Formula & Case & Method & Remark & Result \\
\hline
initially bare α-MoO3(010), after replacing 1.5 O per nm² by 2 Cl each & 1.29 nm² cell & r²SCAN+rVV10 & a rebuilt layer, which a real surface needn't reach; the slab may be too thin & mean Bader charge before the modification (surface Mo bonded to 1 Cl of the added atoms) 2.80 e; mean Bader charge after the modification (surface Mo bonded to 1 Cl of the added atoms) 2.73 e; mean length of the intact back bonds to O before the modification (surface Mo bonded to 1 Cl of the added atoms) 1.919 Å; mean length of the intact back bonds to O after the modification (surface Mo bonded to 1 Cl of the added atoms) 1.895 Å \\
trisilylamine adsorbed on hydroxylated wurtzite ZnO(0001), with 5.6 bridging OH per nm² & coverage 0.92 per nm², reacted: split into Si3NH8 (on O and Zn) and H (on Zn), 2 Si-H bonds opened and 1 Si-H bond formed & RPBE-D3//r²SCAN+rVV10 & not checked against measurements; the slab has an unscreened polarization field; other products may be lower & reactive adsorption energy from the gas (negative if exothermic) -2.53 eV \\
cubic diamond (C) & B–Ge complex (B$_{C}$–Ge$_{C}$), lowest-energy configuration for each charge state & HSE06 & the pair may not be bound & transition level above valence band (0/-1) 1.59 eV; pressure coefficient of the transition level's height above the valence band (0/-1) 2 meV/GPa; pressure coefficient of the transition level's depth below the conduction band (0/-1) 3 meV/GPa \\
attack of H$_3$PO$_4$(aq) that breaks the Si–N bond of Si(NHSiH$_3$)$_2$(NH$_2$)-NH$_2$ (a cluster representing silicon nitride) & 1 M etchant, 3 more waters treated explicitly, associative channel, distinct from the lowest-lying path found & PBE0-D3(BJ)/SMD//B3LYP-D4 & this method missed its lab check; ωB97M-V's Si-N barriers are far below those from measured etch rates & Gibbs energy barrier at 25 °C (largest rise from the reactants or any minimum reached first) 27.7 kJ/mol \\